- Ge7S2SeTe4 in Cm, neutral antisite S on the Ge sublattice (site 7 of 7), simulation box of 42 atoms: BEEF-vdW (remark: doubtful: the k-points may have missed a band edge, or a crossing of bands) computed energy separation between the highest filled and lowest empty states 0.031 eV